Calculated properties

| compound | space group | theory | remark | E_f [eV atom⁻¹] |
|---|---|---|---|---|
| indium gallium aluminum nitride InGa3Al2N6 | P3m1 | DFT (LDA) | doubtful: it includes the strain energy of another functional's geometry | -1.0 |
| Pd6Ge2Si | P-6 | BLYP | doubtful: it includes the strain energy of another functional's geometry | -0.4 |